With PBEsol, we obtain for MgVMo3N6 [P-6c2, No. 188] an incompressibility of 265 GPa.